Calculated properties

CCH₂CH₂CH(O)CHC on the (0001) surface of ruthenium was studied in optB88-vdW//rev-vdW-DF2 (remark: the same calculation in rev-vdW-DF2 missed its lab check), where its formation energy (against CH4(g), H2O(g) and H2(g)) equals 4.54 eV.
Within r2SCAN+rVV10//rev-vdW-DF2, CH2CH(CH)O adsorbed on Mo(321) (remark: the same calculation in rev-vdW-DF2 missed its lab check) is found to have a formation energy (against CH4(g), H2O(g) and H2(g)) of 1.56 eV.
substitutional N at the O site in a-InGaZnO with In:Ga:Zn = 4:1:1 (oxygen position formerly bound to four indium atoms at 2.05, 2.18, 2.26 and 2.46 Å, Fermi level at the bottom of the conduction band, relative to half a molecule each of N₂ and O₂) was studied in HSE06 (remark: a learned potential made the glass; not checked against measurements, and a related check on crystals missed; a single hole may be bound too weakly; one site in one model), where its formation energy (charge 0) equals 4.65 eV.
Within rev-vdW-DF2, SiClOC(CH3)(CHC(CH3)(O)) adsorbed on Si-terminated PtSi(011) (axes b < a < c) (remark: this method missed its lab check) is found to have a formation energy (against CH4(g), H2O(g), SiH4(g), HCl(g) and H2(g)) of 1.46 eV.
Within rev-vdW-DF2, Cp adsorbed on Al/Ni-terminated NiAl(110) precovered with 2.4 Ni(Cp) per nm² (surface cell area 1.64 nm²) (remark: this method missed its lab check on clean surfaces) is found to have a formation energy (against CH4(g) and H2(g)) of 5.89 eV.
Within RPBE//rev-vdW-DF2, Co(tmeda) adsorbed on Co/Si-terminated CoSi2(110) (tmeda: tetramethylethylenediamine) (remark: the same calculation in rev-vdW-DF2 missed its lab check) is found to have a formation energy (against Co(s), CH4(g), NH3(g) and H2(g)) of 6.71 eV.
atomic Rh adsorbed on Rh(111) precovered with 3.0 PF3 per nm² (1.01 nm² cell) was studied in r2SCAN+rVV10//rev-vdW-DF2 (remark: the same calculation in rev-vdW-DF2 missed its lab check on clean surfaces; the slab's lower magnetic state isn't used), where its formation energy (against Rh(s)) equals 1.55 eV and its change in adsorption energy from the clean surface (positive if weaker) equals -0.07 eV.
Within HISS, an interstitial N2 molecule in amorphous InGaZnO4 (cooled at 270 K/ps) (at a site beside a void where it rests at charge 0 as an N2 molecule, with N bonded to In at 2.62 Å, and N bonded to no metal, Fermi level at the conduction band minimum, against N2 gas) (remark: a learned potential made the glass; not checked against measurements; without dispersion; one site in one model) is found to have a formation energy (charge 0) of 0.47 eV.
Within RPBE//rev-vdW-DF2, Ti(CH2)Cl3 adsorbed on Al-terminated γ-TiAl(110) (remark: the same calculation in rev-vdW-DF2 missed its lab check) is found to have a formation energy (against Ti(s), CH4(g), HCl(g) and H2(g)) of -3.25 eV.
Within r2SCAN+rVV10//rev-vdW-DF2, Ti(CH3CH(CH2)CH3)CpCl2 adsorbed on Al-terminated Al3Ti(110) (remark: the same calculation in rev-vdW-DF2 missed its lab check) is found to have a formation energy (against Ti(s), CH4(g), HCl(g) and H2(g)) of 4.66 eV.
cyclo[C(CH₂CH₃)(SiI)CHCHCHCH]/CsCl-type RuSi(110) (Ru/Si termination) was studied in optB88-vdW//rev-vdW-DF2 (remark: the same calculation in rev-vdW-DF2 missed its lab check), where its formation energy (against CH4(g), SiH4(g), HI(g) and H2(g)) equals 4.53 eV.
O interstitial in amorphous In-Ga-Zn-O (In:Ga:Zn = 1:3:6) (at a site where it rests at charge 0 as a peroxide ion, with O bonded to Zn at 2.04 Å, In at 2.27 Å, Zn at 2.34 Å, and O bonded to Zn at 1.99 Å, Zn at 2.12 Å, Fermi level at the conduction band minimum, against ½O2) was studied in HSE06 (relaxed in HSE06) (remark: a learned potential made the glass; not checked against measurements, and a related check on crystals missed; one site in one model), where its formation energy (charge 0) equals 1.00 eV, its formation energy (charge -1) equals 0.07 eV and its formation energy (charge -2) equals -1.20 eV.